Calculated properties

Crystal & Functional & Remark & Barrier height Φ$_{Bn}$ [eV] & Barrier height Φ$_{Bp}$ [eV] \\
\hline
BaHfN$_2$ (001) contacted by Cu$_3$Al (021) & r²SCAN+rVV10 with HSE06 band edges & this method failed a lab check: a barrier's change between two metals on one substrate & 0.496 & 1.65 \\